Computed values

crystal; space group; functional; calculated band gap [eV]
KIO2F2; Pca21; PBE0; 6.8
NaTl2YF6; Fm-3m; PBE; 4.5
K2CuVS4; Fddd; DD-r2SCANH with spin-orbit coupling; 2.9
Cs2SiS3; C2/m; HSEsol; 4.0